Relaxed structures from a DFT study of Na on Zn's site at the perfect screw dislocation in ZnSe (F-43m)

They can include metastable forms and reference structures, such as a clean host or a free molecule. Learned potentials proposed many of the starting structures, and made any amorphous part.

The defect in the dipole's cell (NaSe288Zn287, charge -1), relaxed in r2SCAN:
576
Lattice="21.2817 -19.6264 2.0022 20.5827 19.6264 -2.0039 0 0 16.0278" pbc="T T T"
Zn 30.05 10.237 -0.962
Se 13.782 9.355 -0.83
Zn 13.805 6.898 -0.695
Se 27.716 9.474 -0.749
Zn 16.1 10.168 -0.667
Se 16.091 12.62 -0.695
Se 20.758 9.39 -0.568
Zn 23.07 10.227 -0.59
Se 23.061 12.686 -0.559
Zn 18.4 13.447 -0.569
Zn 25.375 13.515 -0.636
Se 18.463 6.094 -0.514
Se 25.412 6.172 -0.524
Zn 20.773 6.933 -0.473
Se 18.381 15.898 -0.452
Zn 20.678 16.743 -0.394
Zn 18.5 3.639 -0.314
Zn 25.443 3.717 -0.3
Se 23.144 2.87 -0.239
Se 20.598 19.192 -0.135
Se 20.976 -0.428 0.09
Zn 16.36 0.349 0.075
Zn 23.268 0.428 0.118
Se 14.092 -0.505 0.172
Zn 21.041 -2.875 0.341
Se 27.961 -0.35 0.302
Se 5.66 2.919 0.3
Se 25.705 -3.639 0.444
Zn 35.886 3.58 0.411
Zn 14.108 -2.927 0.542
Zn 30.283 0.461 0.548
Zn 28.026 -2.801 0.579
Se 33.603 2.726 0.639
Zn 7.931 3.798 0.579
Se 7.962 6.225 0.712
Se 30.385 -6.934 0.802
Zn 11.8 -6.167 0.905
Se 11.8 -3.728 0.933
Se 32.687 -3.673 0.91
Zn 31.219 6.955 0.907
Zn 32.703 -6.118 1.005
Se 10.289 9.399 0.952
Se 31.222 9.415 1.007
Zn 10.309 6.945 1.059
Zn 12.613 10.201 1.139
Se 9.463 -6.931 1.153
Zn 34.996 -2.912 1.348
Se 12.685 2.73 1.324
Se 14.969 6.059 1.343
Se 28.88 6.263 1.25
Zn 26.555 10.265 1.286
Se 26.553 12.724 1.348
Zn 14.914 13.447 1.29
Zn 7.101 -2.856 1.418
Zn 28.866 3.835 1.404
Se 17.271 9.354 1.353
Se 24.242 9.433 1.409
Zn 19.583 10.188 1.429
Se 19.574 12.645 1.436
Se 4.772 -3.648 1.523
Zn 14.99 3.59 1.538
Se 21.947 6.135 1.544
Zn 17.283 6.896 1.465
Zn 24.256 6.975 1.485
Zn 21.883 13.481 1.456
Se 34.955 -0.482 1.618
Se 21.859 15.937 1.591
Se 19.687 2.833 1.724
Se 26.604 2.892 1.701
Se 6.896 -0.377 1.804
Zn 37.229 0.351 1.848
Zn 21.989 3.68 1.751
Zn 2.292 0.432 1.888
Se 17.532 -0.466 2.103
Se 24.429 -0.389 2.149
Zn 12.799 0.292 2.083
Zn 19.817 0.39 2.071
Zn 22.3 -15.939 2.248
Zn 9.003 0.633 2.235
Se 20.011 -16.799 2.254
Zn 26.742 0.443 2.253
Zn 4.481 3.742 2.316
Se 22.281 -13.491 2.435
Se 22.211 -3.685 2.363
Zn 17.573 -2.912 2.372
Zn 24.519 -2.833 2.418
Se 37.101 2.779 2.364
Zn 17.619 -12.737 2.499
Zn 24.58 -12.638 2.499
Zn 19.926 -9.435 2.529
Se 19.924 -6.982 2.51
Zn 22.231 -6.134 2.5
Se 15.277 -3.755 2.537
Se 15.315 -13.577 2.618
Se 17.62 -10.28 2.598
Se 24.582 -10.191 2.559
Se 26.893 -6.906 2.616
Zn 15.283 -6.199 2.634
Se 29.202 -3.64 2.613
Se 9.144 3.007 2.607
Zn 26.893 -9.35 2.685
Se 31.438 -0.314 2.671
Zn 12.97 -9.448 2.804
Zn 29.218 -6.082 2.77
Zn 31.505 -2.72 2.834
Zn 32.311 3.703 2.818
Se 12.967 -6.998 2.879
Se 32.417 6.15 2.859
Se 33.879 -6.974 3.039
Zn 10.651 -2.849 2.965
Se 11.477 6.092 3.11
Zn 30.053 10.235 3.053
Zn 8.299 -6.095 3.197
Se 10.782 -0.449 3.229
Zn 11.529 3.633 3.228
Se 13.781 9.356 3.172
Se 30.037 3.03 3.325
Zn 13.805 6.899 3.309
Zn 27.729 7.007 3.303
Se 27.723 9.463 3.274
Zn 16.099 10.173 3.336
Se 16.087 12.625 3.307
Se 36.18 -3.735 3.363
Se 8.305 -3.629 3.365
Se 20.758 9.392 3.439
Zn 23.07 10.228 3.419
Se 23.06 12.687 3.449
Zn 18.396 13.451 3.436
Zn 25.375 13.516 3.375
Se 18.464 6.096 3.492
Se 25.424 6.172 3.49
Zn 20.774 6.935 3.534
Zn 3.581 -2.853 3.559
Zn 38.479 -2.913 3.556
Zn 33.636 0.36 3.596
Se 16.2 2.787 3.598
Se 18.376 15.903 3.552
Zn 20.675 16.744 3.611
Zn 18.5 3.64 3.693
Zn 25.469 3.714 3.695
Se 38.431 -0.469 3.818
Se 23.163 2.871 3.778
Se 3.461 -0.399 3.86
Zn 40.707 0.389 3.893
Zn 5.719 0.496 3.857
Se 20.594 19.193 3.872
Se 20.983 -0.426 4.105
Zn 16.361 0.35 4.083
Zn 23.281 0.425 4.128
Se 23.481 -16.755 4.229
Se 14.093 -0.504 4.18
Se 27.899 -0.38 4.246
Zn 18.81 -15.993 4.289
Zn 21.043 -2.874 4.348
Se 5.659 2.917 4.307
Zn 21.099 -12.691 4.449
Se 18.742 -3.723 4.386
Se 25.684 -3.666 4.447
Zn 35.865 3.576 4.421
Se 18.798 -13.54 4.482
Se 25.758 -13.443 4.503
Se 21.097 -10.239 4.529
Se 23.398 -6.946 4.516
Zn 18.758 -6.172 4.513
Zn 14.109 -2.927 4.55
Zn 27.988 -2.776 4.543
Zn 16.456 -9.46 4.618
Zn 23.403 -9.393 4.556
Se 16.453 -7.01 4.628
Zn 25.709 -6.105 4.596
Se 33.566 2.725 4.627
Zn 7.93 3.796 4.586
Zn 14.159 -12.723 4.654
Zn 28.062 -12.602 4.697
Se 28.068 -10.161 4.709
Se 7.961 6.223 4.719
Se 14.143 -10.269 4.78
Se 30.389 -6.933 4.807
Zn 30.401 -9.382 4.922
Zn 11.801 -6.167 4.914
Se 11.801 -3.728 4.941
Se 32.693 -3.67 4.9
Zn 31.234 6.942 4.918
Zn 32.709 -6.112 5.001
Na 30.314 0.798 4.979
Se 10.289 9.396 4.958
Se 31.224 9.402 5.022
Zn 10.308 6.943 5.065
Zn 12.615 10.197 5.142
Se 9.465 -6.932 5.164
Zn 34.994 -2.885 5.348
Se 12.684 2.73 5.33
Se 14.968 6.059 5.348
Se 28.903 6.219 5.298
Zn 26.556 10.26 5.3
Zn 14.91 13.447 5.294
Zn 7.101 -2.857 5.426
Zn 28.93 3.774 5.387
Se 17.268 9.356 5.357
Se 24.242 9.431 5.418
Zn 19.581 10.19 5.434
Se 19.571 12.647 5.44
Se 26.553 12.72 5.358
Se 4.771 -3.648 5.531
Zn 14.989 3.591 5.544
Zn 17.282 6.897 5.47
Zn 24.258 6.973 5.492
Zn 21.88 13.482 5.462
Se 34.972 -0.452 5.591
Se 21.948 6.136 5.551
Se 21.856 15.939 5.597
Se 19.69 2.834 5.732
Se 26.641 2.901 5.716
Se 6.894 -0.378 5.812
Zn 37.246 0.36 5.833
Zn 21.992 3.681 5.755
Zn 2.289 0.431 5.894
Se 17.533 -0.465 6.111
Zn 12.798 0.291 6.089
Zn 19.819 0.391 6.081
Zn 26.736 0.439 6.148
Se 24.433 -0.39 6.184
Zn 9.002 0.631 6.243
Se 20.011 -16.798 6.257
Zn 22.3 -15.938 6.253
Zn 4.48 3.74 6.322
Se 22.28 -13.49 6.441
Se 22.212 -3.685 6.373
Zn 17.573 -2.912 6.38
Zn 24.522 -2.838 6.416
Se 37.105 2.785 6.364
Zn 17.613 -12.74 6.508
Zn 24.58 -12.639 6.505
Zn 19.924 -9.436 6.538
Se 19.924 -6.983 6.519
Zn 22.231 -6.135 6.507
Se 15.277 -3.757 6.545
Se 15.307 -13.58 6.624
Se 17.618 -10.282 6.607
Se 24.582 -10.191 6.566
Se 26.893 -6.908 6.622
Zn 15.282 -6.201 6.642
Se 29.215 -3.638 6.607
Se 9.143 3.006 6.614
Zn 26.894 -9.352 6.692
Zn 12.97 -9.452 6.814
Zn 29.216 -6.082 6.771
Zn 32.382 3.604 6.806
Se 12.966 -7.001 6.888
Zn 31.577 -2.941 6.943
Se 31.752 -0.543 6.928
Se 32.399 6.07 6.87
Se 33.877 -6.979 7.045
Zn 10.651 -2.851 6.973
Se 11.476 6.09 7.117
Zn 30.051 10.228 7.061
Zn 8.298 -6.097 7.206
Se 10.781 -0.451 7.236
Zn 11.527 3.631 7.235
Se 13.779 9.354 7.18
Zn 13.804 6.897 7.315
Zn 27.73 6.991 7.321
Se 27.724 9.447 7.286
Zn 16.097 10.17 7.342
Se 16.086 12.624 7.311
Se 36.182 -3.731 7.362
Se 8.304 -3.631 7.373
Se 30.096 2.808 7.421
Se 20.755 9.393 7.444
Zn 23.067 10.228 7.425
Zn 18.396 13.452 7.441
Zn 25.372 13.515 7.382
Se 18.461 6.096 7.497
Se 25.422 6.167 7.501
Zn 20.771 6.936 7.538
Se 23.058 12.687 7.455
Zn 3.579 -2.852 7.566
Zn 38.481 -2.907 7.563
Se 16.199 2.786 7.604
Se 18.376 15.904 7.557
Zn 20.675 16.747 7.618
Zn 33.853 0.305 7.74
Zn 18.499 3.641 7.699
Zn 25.473 3.71 7.7
Se 38.422 -0.462 7.826
Se 23.168 2.872 7.785
Se 3.458 -0.399 7.867
Zn 40.703 0.391 7.901
Zn 5.717 0.495 7.864
Se 20.592 19.196 7.879
Se 20.984 -0.426 8.117
Zn 16.36 0.35 8.091
Zn 23.277 0.431 8.149
Se 23.48 -16.755 8.234
Se 14.092 -0.506 8.187
Zn 18.814 -15.987 8.291
Se 27.959 -0.368 8.289
Se 5.658 2.917 8.313
Se 18.742 -3.725 8.394
Zn 21.043 -2.875 8.357
Zn 35.898 3.586 8.433
Se 18.801 -13.535 8.489
Se 25.756 -13.445 8.51
Zn 21.102 -12.686 8.455
Se 21.102 -10.234 8.537
Se 23.409 -6.935 8.523
Zn 18.754 -6.176 8.521
Se 25.71 -3.642 8.452
Zn 30.272 0.388 8.505
Zn 16.446 -9.471 8.625
Zn 23.409 -9.385 8.562
Se 16.449 -7.019 8.635
Zn 25.721 -6.091 8.6
Zn 14.108 -2.929 8.557
Zn 28.039 -2.822 8.568
Zn 7.929 3.794 8.593
Zn 14.138 -12.754 8.664
Zn 28.06 -12.606 8.705
Se 28.064 -10.166 8.717
Se 33.626 2.705 8.657
Se 7.96 6.221 8.727
Se 14.132 -10.294 8.787
Se 30.385 -6.945 8.815
Zn 30.397 -9.393 8.929
Zn 11.799 -6.171 8.922
Se 11.799 -3.731 8.949
Zn 31.229 6.916 8.919
Zn 32.723 -6.197 9.049
Se 32.735 -3.765 8.99
Se 10.288 9.392 8.967
Se 31.22 9.378 9.025
Zn 10.307 6.939 9.074
Se 9.463 -6.939 9.172
Zn 12.619 10.171 9.166
Se 12.683 2.728 9.337
Se 28.913 6.141 9.29
Zn 26.554 10.257 9.303
Zn 14.926 13.421 9.314
Zn 7.099 -2.858 9.433
Zn 35.029 -2.949 9.381
Se 14.966 6.058 9.355
Se 17.266 9.354 9.363
Se 24.238 9.43 9.424
Zn 19.578 10.19 9.44
Se 19.57 12.647 9.446
Se 26.551 12.717 9.363
Se 4.769 -3.649 9.538
Zn 28.937 3.682 9.454
Zn 17.279 6.896 9.475
Zn 24.252 6.971 9.499
Zn 21.879 13.483 9.468
Zn 14.987 3.589 9.55
Se 21.943 6.136 9.556
Se 21.856 15.94 9.603
Se 35.033 -0.516 9.71
Se 19.688 2.834 9.737
Se 26.632 2.885 9.731
Se 6.892 -0.379 9.819
Zn 21.99 3.683 9.76
Zn 2.288 0.433 9.901
Zn 37.291 0.356 9.878
Se 17.532 -0.467 10.119
Zn 12.795 0.289 10.096
Zn 19.816 0.391 10.09
Se 24.47 -0.388 10.183
Zn 26.775 0.458 10.235
Se 20.013 -16.796 10.26
Zn 22.302 -15.936 10.258
Zn 8.999 0.631 10.25
Zn 4.481 3.743 10.329
Se 22.282 -13.488 10.448
Se 22.221 -3.681 10.378
Zn 17.572 -2.914 10.387
Zn 24.531 -2.838 10.426
Se 37.125 2.781 10.377
Zn 17.619 -12.734 10.514
Zn 24.581 -12.636 10.512
Zn 19.926 -9.432 10.544
Se 19.928 -6.98 10.525
Zn 22.235 -6.131 10.514
Se 15.314 -13.575 10.634
Se 17.62 -10.278 10.614
Se 24.583 -10.187 10.573
Se 26.896 -6.901 10.629
Zn 15.279 -6.206 10.649
Se 15.276 -3.761 10.552
Se 29.212 -3.639 10.63
Se 9.143 3.005 10.622
Zn 26.894 -9.348 10.699
Se 31.557 -0.387 10.71
Zn 12.965 -9.464 10.819
Zn 29.223 -6.092 10.782
Zn 32.391 3.623 10.812
Se 12.963 -7.012 10.894
Zn 31.541 -2.833 10.892
Se 32.402 6.082 10.88
Zn 10.649 -2.853 10.98
Se 33.892 -7.009 11.084
Se 11.476 6.088 11.126
Zn 30.049 10.221 11.062
Zn 8.296 -6.1 11.212
Se 10.778 -0.453 11.242
Zn 11.527 3.629 11.243
Se 13.785 9.344 11.199
Zn 13.806 6.889 11.329
Zn 27.737 6.967 11.305
Se 27.725 9.429 11.279
Se 16.095 12.611 11.331
Se 36.2 -3.761 11.398
Se 8.302 -3.634 11.378
Se 20.752 9.393 11.45
Zn 16.103 10.16 11.356
Zn 23.063 10.229 11.429
Zn 25.37 13.52 11.384
Se 30.101 2.863 11.492
Se 18.457 6.096 11.503
Se 25.421 6.163 11.502
Zn 20.766 6.937 11.544
Se 23.057 12.688 11.46
Zn 18.402 13.445 11.454
Zn 38.493 -2.919 11.579
Zn 3.578 -2.849 11.571
Se 16.196 2.785 11.609
Se 18.384 15.896 11.574
Zn 20.68 16.743 11.629
Zn 33.747 0.375 11.683
Zn 18.494 3.64 11.702
Zn 25.465 3.711 11.719
Se 23.163 2.869 11.788
Se 38.442 -0.475 11.862
Se 3.458 -0.396 11.873
Zn 40.716 0.39 11.919
Zn 5.716 0.497 11.871
Se 20.599 19.192 11.894
Se 20.995 -0.424 12.118
Zn 16.355 0.349 12.095
Se 23.481 -16.752 12.24
Se 14.088 -0.508 12.192
Zn 23.294 0.428 12.15
Zn 18.83 -15.985 12.301
Se 27.95 -0.363 12.322
Se 5.658 2.919 12.32
Se 18.745 -3.724 12.399
Zn 21.047 -2.873 12.363
Zn 35.899 3.578 12.436
Se 18.804 -13.533 12.496
Se 25.758 -13.442 12.517
Zn 21.105 -12.684 12.463
Se 21.103 -10.232 12.543
Se 23.409 -6.933 12.53
Zn 18.756 -6.175 12.527
Se 25.707 -3.641 12.463
Zn 30.237 0.485 12.492
Zn 16.447 -9.469 12.633
Zn 23.409 -9.384 12.57
Se 16.45 -7.017 12.642
Zn 25.722 -6.091 12.611
Zn 14.106 -2.931 12.563
Zn 28.031 -2.819 12.592
Zn 7.929 3.797 12.6
Zn 14.144 -12.75 12.673
Zn 28.062 -12.601 12.711
Se 28.067 -10.159 12.723
Se 33.615 2.716 12.664
Se 7.961 6.224 12.733
Se 14.133 -10.291 12.795
Se 30.387 -6.934 12.825
Zn 30.401 -9.387 12.936
Zn 11.797 -6.175 12.926
Se 32.705 -3.69 12.945
Zn 31.221 6.927 12.929
Zn 32.71 -6.139 13.036
Se 11.797 -3.734 12.954
Se 10.29 9.396 12.973
Se 31.22 9.389 13.03
Zn 10.309 6.943 13.08
Se 9.461 -6.945 13.175
Zn 12.614 10.195 13.165
Se 12.684 2.728 13.345
Se 28.9 6.176 13.301
Zn 26.551 10.264 13.29
Zn 14.918 13.434 13.316
Zn 7.099 -2.855 13.438
Zn 35.014 -2.923 13.381
Se 14.969 6.055 13.367
Se 17.271 9.35 13.377
Se 24.238 9.432 13.425
Se 26.55 12.722 13.361
Se 4.769 -3.645 13.542
Zn 28.918 3.725 13.495
Zn 17.282 6.892 13.487
Zn 24.248 6.973 13.5
Zn 19.583 10.186 13.451
Se 19.576 12.642 13.458
Zn 21.883 13.481 13.477
Zn 14.989 3.587 13.56
Se 21.94 6.136 13.559
Se 21.86 15.937 13.613
Se 34.967 -0.491 13.666
Se 19.681 2.833 13.739
Se 26.621 2.895 13.744
Se 6.894 -0.376 13.824
Zn 21.98 3.683 13.762
Zn 2.292 0.433 13.912
Zn 37.244 0.351 13.877
Se 17.529 -0.468 14.121
Zn 12.797 0.29 14.104
Zn 19.813 0.39 14.087
Se 24.468 -0.384 14.191
Se 20.019 -16.797 14.272
Zn 22.306 -15.935 14.268
Zn 26.774 0.469 14.275
Zn 9.002 0.633 14.254
Zn 4.481 3.743 14.338
Se 22.22 -3.68 14.385
Zn 17.571 -2.914 14.392
Zn 24.529 -2.833 14.44
Se 37.118 2.779 14.384
Se 22.284 -13.487 14.455
Zn 17.618 -12.736 14.522
Zn 24.583 -12.635 14.52
Se 19.928 -6.98 14.532
Zn 22.235 -6.131 14.522
Se 15.313 -13.58 14.641
Se 17.62 -10.28 14.62
Se 24.584 -10.186 14.58
Zn 19.926 -9.433 14.551
Se 26.895 -6.899 14.638
Se 15.275 -3.759 14.558
Se 29.207 -3.633 14.641
Se 9.144 3.007 14.628
Zn 26.895 -9.346 14.707
Zn 15.279 -6.204 14.655
Se 31.51 -0.349 14.659
Zn 12.965 -9.459 14.827
Zn 29.22 -6.085 14.794
Se 12.963 -7.008 14.9
Zn 31.531 -2.797 14.885
Zn 32.335 3.648 14.856
Se 32.398 6.101 14.888
Zn 10.649 -2.851 14.985
Se 33.88 -6.98 15.072
Se 11.477 6.092 15.132
Zn 8.296 -6.097 15.214
Se 10.779 -0.451 15.249
Zn 11.528 3.632 15.25
Zn 27.709 7.026 15.294
Se 36.188 -3.747 15.393
Se 8.303 -3.631 15.383
Se 30.073 2.865 15.496
Zn 3.581 -2.851 15.58
Zn 38.485 -2.916 15.584
Se 16.2 2.785 15.619
Zn 33.708 0.383 15.673
Se 38.423 -0.473 15.855
Se 3.463 -0.398 15.881
Zn 40.701 0.388 15.921
Zn 5.721 0.497 15.878
Se 23.482 -16.753 16.251
Zn 18.825 -15.99 16.308
Se 18.74 -3.726 16.405
Se 18.804 -13.537 16.502
Se 25.758 -13.442 16.524
Zn 21.104 -12.686 16.47
Se 21.103 -10.234 16.55
Se 23.409 -6.934 16.537
Zn 18.754 -6.176 16.533
Zn 16.448 -9.468 16.639
Zn 23.409 -9.384 16.577
Se 16.449 -7.017 16.648
Zn 25.721 -6.087 16.62
Zn 14.144 -12.747 16.68
Zn 28.062 -12.602 16.718
Se 28.068 -10.161 16.73
Se 14.134 -10.287 16.801
Zn 30.401 -9.384 16.943
